First-principles data

Zn$_4$Li$_4$PN$_3$ (P$\bar{4}$3m, no. 215)
functional: LAK
m$_h$* (harmonic average over directions): 0.292 m₀